Q: What does r2SCAN+rVV10 give for Ni3Ga2Sb4 [I4/mmm]?
A: The crystallographic density D$_{x}$ is 7.13 g/cm^3, the energy above the convex hull of competing phases is 431 meV/atom, the crystal binding energy relative to isolated atoms is 3.40 eV atom⁻¹ and the electronic DOS g(E$_{F}$) is 0.42 per eV per atom.

Q: What does r2SCAN+rVV10 give for GaO [P42/m]?
A: The crystallographic density D$_{x}$ is 4.32 g/cm^3, the energy above the convex hull of competing phases is 54 meV/atom and the crystal binding energy relative to isolated atoms is 4.68 eV atom⁻¹.

Task: estimate the r2SCAN result for SrAl$_{3}$Ge$_{2}$ (strontium aluminum germanide) [P4/nmm, No. 129].
Answer: crystallographic density D$_{x}$ 4.06 g/cm^3, energy above the convex hull of competing phases 87 meV/atom, crystal binding energy relative to isolated atoms 3.71 eV atom⁻¹ and electronic DOS g(E$_{F}$) 0.22 per eV per atom

Task: estimate the r2SCAN+rVV10 result for Ca$_{4}$HfSi$_{4}$O$_{14}$·5H$_{2}$O [P1, No. 1].
Answer: crystallographic density D$_{x}$ 3.30 g/cm^3, energy above the convex hull of competing phases 46 meV/atom and crystal binding energy relative to isolated atoms 5.39 eV atom⁻¹

Q: What does r2SCAN+U+rVV10 give for MnSnVO$_{6}$ (manganese tin vanadium oxide) [P$\bar{3}$1c, No. 163]?
A: The crystallographic density D$_{x}$ is 5.14 g/cm^3 and the energy above the convex hull of competing phases is 278 meV/atom.

Task: estimate the r2SCAN+rVV10 result for Zn3AlAs3 [P42/nmc].
Answer: crystallographic density D$_{x}$ 5.10 g/cm^3, energy above the convex hull of competing phases 25 meV/atom and crystal binding energy relative to isolated atoms 2.86 eV atom⁻¹

Q: What does r2SCAN give for Sr3IrO5 [Immm]?
A: The crystallographic density D$_{x}$ is 6.09 g/cm^3, the energy above the convex hull of competing phases is 137 meV/atom and the crystal binding energy relative to isolated atoms is 5.21 eV atom⁻¹.

Q: What does r2SCAN+U give for ZnWO3 [Fddd]?
A: The crystallographic density D$_{x}$ is 8.33 g/cm^3 and the energy above the convex hull of competing phases is 94 meV/atom.